First-principles data

[vdW-DF3-opt1] monoclinic Ga5P3Se3 (Pm, #6), S on the Se site (2-fold site), substitution level 1/9 (remark: doubtful: it includes the strain energy of another functional's geometry): energy of substitution = -0.37 eV
[TM] KV3Sb5 (P6/mmm), In substituting for Sb (3-fold site), 1 in 15 (remark: doubtful: it includes the strain energy of another functional's geometry): energy of substitution = 0.64 eV